crystal, symmetry, system, method, remark, formation energy from the elements [eV/atom], measured
Ca₂NbSnO₆, P4/mmm, -, PBEsol, -, -2.50, -
LaPb₂TaO₆, P4/mmm, -, WC, -, -2.12, -
AsTe₂I, Pmma, -, PET-MAD-S 1.6 (machine-learned potential), -, -0.06, -
FeNi3GaAl3, P4mm, -, LDA, -, -0.58, -
PdNiGeSi, Pm, -, PBEsol, -, -0.46, -
Rb₂PbSnIBr₅, Pmmm, -, PBEsol, -, -1.28, -
CrVO₃, R3c, -, PBE, -, -2.06, -
ScAl₂BAs₄, P3m1, -, PET-MAD-S 1.6 (machine-learned potential), -, -0.37, -
Ti₄S₂Se₃Te₃, P3m1, -, MACE-MPA-0 (machine-learned potential), doubtful: it includes the strain energy of another functional's geometry, -0.90, -
C36 NbCo₂, P6₃/mmc, -, r2SCAN, doubtful: it includes the strain energy of another functional's geometry, 0.00, NbCo2 (Fd-3m): formation enthalpy -13.7 kcal/mol (298 K)
cubic barium stannate, Pm3̄m, -, PBE, doubtful: it includes the strain energy of another functional's geometry, -2.16, -
alpha-quartz silica, -, -, r2SCAN, -, -3.06, "formation enthalpy -910.7 kJ/mol (low quartz (α), 298 K)"
TiMo3S8, P-6m2, -, SevenNet-0 (machine-learned potential), doubtful: it includes the strain energy of another functional's geometry, -0.95, -
BaCaHg2O4, P4/mmm, -, PBE, -, -1.36, -
Bi3Te2Se, P-3m1, -, MACE-MPA-0 (machine-learned potential), doubtful: it includes the strain energy of another functional's geometry, -0.24, -
HfZr₂CrN₄, P4mm, -, PBE, not the ground state, -1.41, -
Mo₂Co₃Ni₃, P4mm, -, SCAN, doubtful: it includes the strain energy of another functional's geometry, 0.16, -
ordered W₀.₇₅Mo₀.₂₅, Pm3̄m, -, PBEsol, -, 0.48, -
Si₂C₃, R3̄m, -, PET-OMat-S (machine-learned potential), doubtful: it includes the strain energy of another functional's geometry, 0.47, -
Mg2Sn2SiO8, C2/m, -, PBE, -, -2.04, -
Janus SnSSe, P3m1, -, PBE+D3(BJ), -, -0.45, -
Ba₃TaHf₂O₉, P4/mmm, -, MACE-MPA-0 (machine-learned potential), -, -3.36, -
K₂CrTa₅O₁₅, Cmmm, -, PBE+U, -, -3.06, -
Hf₃SiO₈, Cmmm, Pmmn configuration, r2SCAN, -, -3.54, -
WAl, P4/mmm, -, PBEsol, -, 0.13, -
CdZnSSe, P3m1, -, LDA, -, -0.66, -
WReS₃Se, -, nanosheet, PBEsol, -, -0.53, -
GeHf₅N₈, Pm, -, vdW-DF2, doubtful: it includes the strain energy of another functional's geometry, -1.54, -
Na₂PdH₂, I4/mmm, -, SevenNet-0 (machine-learned potential), -, -0.30, -
Hg6TeS2Se3, C2, -, PET-OMAD-S (machine-learned potential), -, -0.18, -
HfN (hafnium nitride), P6₃/mmc, initialized in the NiAs-type phase, PBE, -, -1.37, "HfN (cubic, Fm-3m): formation enthalpy -88.24 kcal/mol"
CuSbTe2, R3m, -, LDA, -, 0.15, -